{"formula": "monoclinic CrTi₃P₄", "sg": "P2/m", "xc": "HISS", "remark": "not the ground state", "density of states within about 0.2 eV of the Fermi energy [states/eV per atom]": 0.272, "electron spin polarization in an energy window around EF [%]": -9.67, "largest single-site spin moment (m_max) [μ_B]": 3.059}